Computed values

* polar orthorhombic (Pca21) Hf0.5Zr0.5O2 with Ge on 3.12% of the cation sites and Ti on 3.12% of the cation sites, stress-free, one quasi-random Hf15Zr15GeTiO64 cell, uniform polarization reversal through the tetragonal structure: HSE06 on r2SCAN+rVV10 geometries calculated bandgap energy (at the transition state) 4.88 eV
* reaction Ir(CH2CHCH2)3(g) + 3 HCHO(g) → Ir(cr) + 3 CH2CCH2(g) + 3 CO(g) + 9/2 H2(g): r2SCAN+rVV10//rev-vdW-DF2 (remark: this method missed its lab check, putting depositions too far uphill) ZPE-uncorrected reaction energy (electronic energies only) 5.16 eV, reaction free energy ΔG(T = 200 °C, p_i = 1 bar for each gas) -0.35 eV, reaction free energy ΔG(T = 300 °C, p_i = 1 bar for each gas) -1.28 eV, reaction free energy ΔG(T = 400 °C, p_i = 1 bar for each gas) -2.22 eV
* Cu (Fm-3m), free-standing 1.07 nm thick (100) film, 6 atomic layers, with 7.8 N atoms/nm² adsorbed in an ordered layer on the top face, 300 K, current along [011]: r²SCAN (remark: not checked against measurements; the adsorbed layer is unstable against desorbing as molecules) ballistic Landauer conductance per width 9.55 G₀/nm, ballistic conductance normalised to cross-sectional area 0.690 ×10¹⁵ S/m², bulk-normalized ballistic conductance per area 0.587, CRTA conductivity divided by the bulk value at identical τ 0.469, fraction of the adsorbate-free film's ballistic conductance along the same lattice direction 0.605
* gas-phase dissociative ionization e⁻ + AlCl2(dmae) → AlCl(dmae)⁺ + Cl + 2 e⁻, dmae: 2-dimethylaminoethoxo: CCSD(T)//ωB97X-D3(BJ) (remark: not checked against measurements) thermodynamic threshold energy at 0 K 11.00 eV
* surface reaction SiH3Cl_ad → SiH3_ad + Cl_ad on Si-terminated MoSi2(112) (tetragonal phase) in the presence of 5.6 coadsorbed I per nm², cell cross-section 1.24 nm^2: r2SCAN+rVV10//rev-vdW-DF2 (remark: the same calculation in rev-vdW-DF2 missed its lab check on clean surfaces' barriers; the surface itself rearranges; the barrier may be too high, as the path starts above the reactants' lowest state; the layer rearranges into a higher form than its reference, and a lower one may exist; the search may have missed a lower arrangement of the layer) E_a from the adsorbed reactant 1.57 eV, transition-state energy relative to the separately adsorbed products 1.54 eV
* Si(100)-(2×1), with one Cl on each dimer atom, surface Si atom (bonded to Cl and 2 Si, and to O of the adsorbate; 1.9 Å below the adsorbate-free surface's top heavy atom; one of 2 alike) beside reacted SOCl2 (split into Cl2S (with no bond to the surface) and O (on Si)), coverage 0.85 per nm²: r2SCAN on r2SCAN+rVV10 geometries (remark: other products may be lower) Q_Bader of Si (ground state) 1.58 e, Si Bader charge (core-hole state, incl. hole charge) 0.68 e
* zero-bias junction of FE Hf0.5Zr0.5O2(001) (Pca2_1) with N-terminated HfN(111) on both sides, 8 cation planes (ordered alloy), rock-salt HfN under strain to fit the film, abrupt single-domain interfaces, polarization taken relative to cubic fluorite, planes counted from the interface P is pointing away from: r2SCAN+rVV10 (remark: not checked against measurements; the electrode is strained by up to 5.3%; an electrode reconstructed) LDOS at E_F (cation plane 7) 0.20 per eV per cation, LDOS at E_F (cation plane 8) 0.24 per eV per cation
* rhombohedral BaTiO3, titanium-site phosphorus (PTi), μ_i = μ_i(pure element) for every species: rev-vdW-DF2 with HSE06 band edges (remark: not checked against measurements) defect formation enthalpy with the Fermi energy at midgap 3.27 eV, stable charge state q at midgap E_F 1 e
* single Mn atom adsorbed on a suspended 2H-WS2 monolayer: r2SCAN+rVV10 (remark: not checked against measurements) neutral-defect formation energy with μ_Mn from α-Mn 2.64 eV
* tantalum nitride TaN (P-6m2, No. 187), (10-10) cleavage with C replacing N atoms at the fracture plane, WC structure type, 2.95 C/nm² = 1 per 4 primitive 2D cells, no net cell charge, interplanar spacing at the cut 1.70 Å, terminations N and Ta on the two faces: r²SCAN (remark: not checked against measurements; r2SCAN probably overstates the clean faces' magnetism; the guest affects this cut only indirectly) change in rigid work of separation per C atom relative to the pure crystal -0.69 eV, peak tensile stress in unrelaxed cleavage 56.8 GPa, relative change in maximum cleavage stress compared with the pristine crystal -9.7 %
* MgZnO2 (Pmc21) with Ce on 12.5% of the Zn sites (2.6×10²¹ cm⁻³), ordered alloy, periodic array of neutral dopants, at the undoped r2SCAN lattice, no spin-orbit coupling: TASK on r2SCAN geometries (remark: not checked against measurements; its carriers are neither clearly free nor bound) mean energy of the second-lowest majority-spin Ce f level in the conduction band (above the valence band edge) 5.89 eV, bottom of the second-lowest majority-spin Ce f level in the conduction band (above the valence band edge) 5.49 eV, top of the second-lowest majority-spin Ce f level in the conduction band (above the valence band edge) 7.17 eV, filling of the second-lowest majority-spin Ce f level in the conduction band 0.0 %, share on Ce of the second-lowest majority-spin Ce f level in the conduction band 90 %
* N adsorbed on free-standing monolayer 1T-SnSe2: HSE06 (remark: a further charge may be stable; a charge is only barely stable) most stable charge state for E_F at midgap 0.00 e, largest stable q (signed) 1 e, lowest thermodynamically stable charge state -1 e